Ru2Ga3 (I4/mmm) was studied in SevenNet-l3i5 (machine-learned potential), where its bulk modulus B equals 162 GPa.

Cu2CdGeS3Se (Cm) was studied in DFT-PBEsol, where its bulk modulus B equals 76 GPa.

Within MACE-MPA-0+D3(BJ) (machine-learned potential), Ag2ZnTiS3Te (Cm) is found to have a bulk modulus B of 51 GPa.

Within DFT-r2SCAN, MgYPdRh (F-43m) is found to have a bulk modulus B of 108 GPa.

Within MACE-MPA-0 (machine-learned potential), NbMo4Pt2Al (P-4m2) is found to have a bulk modulus B of 296 GPa.

Within MACE-MPA-0 (machine-learned potential), Au2SbTe (Amm2) is found to have a bulk modulus B of 35 GPa.

TaIrCuAl (F-43m) was studied in DFT-r2SCAN, where its bulk modulus B equals 226 GPa.

Within HSE06+D3(BJ), Al2S2Te (C2/m) is found to have a bulk modulus B of 40 GPa.

Within DFT-PBEsol, CaLu2SnO6 (R3) is found to have a bulk modulus B of 145 GPa.

Within DFT-PBEsol, ordered NaIn0.5Al0.5SeS (C2) is found to have a bulk modulus B of 27 GPa.

Within DFT-HSE06, Sn4CO (P2/m) is found to have a bulk modulus B of 46 GPa.

Within SevenNet-0 (machine-learned potential), WFe5 (P-62m) is found to have a bulk modulus B of 174 GPa.

Within DFT-PBEsol, NiPtCu8 (P4/m) is found to have a bulk modulus B of 185 GPa.

Ni2AgIn3 (Cmmm) was studied in DFT-PBEsol, where its bulk modulus B equals 103 GPa.

Nb4GePN2 (P-6m2) was studied in PET-OMat-S (machine-learned potential), where its bulk modulus B equals 197 GPa.

Be4CdTe5 (I-4m2) was studied in DFT-PBEsol, where its bulk modulus B equals 56 GPa.

Within DFT-PBEsol, Ta5Pd2 (I4/mmm) is found to have a bulk modulus B of 216 GPa.

RaB2H6 (R3m) was studied in PET-MAD-S 1.6 (machine-learned potential), where its bulk modulus B equals 22 GPa.

Na3AgI3Br (Pm-3m) was studied in DFT-HSE06, where its bulk modulus B equals 21 GPa.

Within rVV10, ordered Sn0.5Si0.5S0.5Se1.5 (P3m1) is found to have a bulk modulus B of 37 GPa.

AgV4GaC2 (P-6m2) was studied in PET-OMAD-S (machine-learned potential), where its bulk modulus B equals 165 GPa.

Within SevenNet-l3i5 (machine-learned potential), Ni5Sn (Cmmm) is found to have a bulk modulus B of 165 GPa.

Within HSE06+D3(BJ), ordered WSe1.5Te0.5 (P-6m2) is found to have a bulk modulus B of 70 GPa.

Within DFT-PBEsol, FeZn3Te4 (P-42m) is found to have a bulk modulus B of 50 GPa.